Computed values

Pb$_3$Ta$_2$Sb$_2$O$_{13}$ [Cm, #8] was studied in r2SCAN meta-GGA, where its shear modulus equals 85 GPa and its Young's modulus equals 212 GPa. Within r2SCAN meta-GGA, FeSbO$_4$ [I4$_1$md, #109] is found to have a volume of 11.0 Å³/atom. Within HSE06 hybrid DFT, Sn$_2$SeCl$_2$ [P$\bar{3}$m1, #164] is found to have a computed least direct gap of 1.50 eV. Within HSE06 hybrid DFT, MgZr(BO$_3$)$_2$ [R$\bar{3}$, #148] is found to have a net moment of 0.00 μB/atom. Within r2SCAN meta-GGA, ReSbO6 [Ima2] is found to have a density of 4.96 g/cm³, an energy above competing phases of 22 meV/atom and a cohesive energy of 4.91 eV/atom. Within r2SCAN+U, K$_3$NiO$_2$(O$_2$) [P$\bar{1}$, #2] is found to have an energy of formation of -1.20 eV/atom. LuZr$_2$N$_2$ [P$\bar{3}$m1, #164] was studied in r2SCAN meta-GGA, where its largest atomic moment equals 0.09 μB, its magnetisation equals 0.09 T, its size of the spin polarisation at Fermi level equals 7 % and its lead of parallel spins over the best other order equals 2 meV per magnetic atom. Within r2SCAN meta-GGA, CrFeAs [Pnma, #62] is found to have a volume of 14.6 Å³/atom. Within r2SCAN+rVV10, NaNi2GeO6 [C2/m] (remark: the magnetic order is undecided) is found to have a largest atomic moment of 0.48 μB, a magnetisation of 0.10 T, a size of the spin polarisation at Fermi level of 100 % and a lead of parallel spins over the best other order of 0.0 meV per magnetic atom. Within HSE06 hybrid DFT, Rb$_2$LuInBr$_6$ [P2$_1$/c, #14] is found to have a computed band gap of 3.93 eV. Within HSE06 hybrid DFT, Lu$_3$SeSF$_5$ [R3m, #160] is found to have a computed band gap of 3.45 eV. Mn$_{16}$O$_{31}$ [Cm, #8] was studied in r2SCAN+U, where its density equals 4.71 g/cm³ and its energy above competing phases equals 58 meV/atom.